formula  symmetry  case  method  remark  result
dissociative electron ionisation of an isolated PFCl2 molecule giving neutral PFCl, Cl⁺ and 2 outgoing electrons  -  -  B2GP-PLYP-D3(BJ)//ωB97X-D3(BJ)  not checked against measurements  thermochemical threshold energy at 0 K 16.26 eV
orthorhombic ZrSi2 (zirconium silicide)  No. 63  single Si self-diffusion hop by the vacancy mechanism, Si(4c) → Si(4c), d = 3.48 Å, jump vector (-0.5, 0.2, 0) in units of a, b, c, shortest Si-Si distance 2.39 Å at the initial site and 2.60 Å at the final site, Si being the nearest neighbor at both  PBEsol  not checked against measurements  energy barrier 1.18 eV; energy barrier of the reverse jump 1.60 eV
polar orthorhombic (Pca21) ZrO2 with B on 12.5% of the cation sites and compensating vacancies on 3.12% of the O sites  -  stress-free, one quasi-random Zr28B4O62 cell, uniform polarization reversal through the tetragonal structure  r2SCAN+rVV10  the polar phase is strongly distorted; the band's highest image may be no saddle; the tetragonal structure is distorted  volume per cation site (at the transition state) 33.70 Å³; theoretical band gap (at the transition state) 4.30 eV
gas-phase dissociative electron attachment e⁻ + Hdmamp → CH2NMe2⁻ + (CH3)2COH  -  parent molecule: 1-dimethylamino-2-methyl-2-propanol  B2GP-PLYP-D3(BJ)//ωB97X-D3(BJ)  not checked against measurements  thermochemical threshold energy at 0 K 3.50 eV
α-quartz SiO2  P3221  interstitial B, charge +3, C2 symmetry, atom: the defect's B, with 4 O as neighbours  r2SCAN  -  single-atom (Einstein) wavenumber (stiffest axis, with all other atoms held) 920 cm-1; single-atom (Einstein) wavenumber (middle axis, with all other atoms held) 730 cm-1; single-atom (Einstein) wavenumber (softest axis, with all other atoms held) 708 cm-1
clean GaN(10-10)  -  reaction SiH4(g) → SiH3* + H* (dissociative adsorption; SiH3 goes to the N atom and H to the Ga atom) at two bonded surface atoms (bare Ga and bare N), 1.32 nm² cell  transition-state theory on ωB97M-V//r2SCAN+rVV10  r2SCAN+rVV10 missed its lab check on barriers  log10 of the rate of crossing the barrier in s⁻¹ (from the gas at 1 Torr, per free site, 700 °C) 3.6; log10 of the rate of crossing the barrier in s⁻¹ (from the gas at 1 Torr, per free site, 900 °C) 3.5; log10 of the rate of crossing the barrier in s⁻¹ (from the gas at 1 Torr, per free site, 1100 °C) 3.5; log10 of the rate constant of crossing the barrier in s⁻¹ (from the adsorbed state, 700 °C) 10.7; log10 of the rate constant of crossing the barrier in s⁻¹ (from the adsorbed state, 900 °C) 10.9; log10 of the rate constant of crossing the barrier in s⁻¹ (from the adsorbed state, 1100 °C) 11.0
a-In–Ga–Zn–O with cation ratio In:Ga:Zn = 1:2:1  -  Zn atom (bonded to 4 O; 2.49 Å from the defect) at an O vacancy holding two H (charge +2; as one H on metal and a hydroxyl; the missing O was bonded to 1 In, 2 Ga and 1 Zn; nearest metals Zn at 1.8 Å, In at 2.0 Å, Ga at 2.4 Å, Ga at 2.8 Å and Ga at 3.2 Å)  HSE06 on r2SCAN geometries  such values missed their lab check; a learned potential made the glass; includes a lasting rearrangement of the glass  quadrupole coupling C_Q of ⁶⁷Zn 14.4 MHz
tetragonal Ba3Ir4Ge16 (barium iridium germanide)  No. 139  r2SCAN-optimized geometry  r2SCAN + SOC + Boltzmann transport with a constant mean free path  not checked against measurements  transverse orbital magnetoresistance Δρ/ρ (averaged over three axes, with field times mean free path at 100 T nm) 5.3 %; transverse orbital magnetoresistance Δρ/ρ (averaged over three axes, with field times mean free path at 1000 T nm) 140 %; longitudinal orbital magnetoresistance Δρ/ρ (averaged over three axes, with field times mean free path at 100 T nm) 1.8 %; longitudinal orbital magnetoresistance Δρ/ρ (averaged over three axes, with field times mean free path at 1000 T nm) 23 %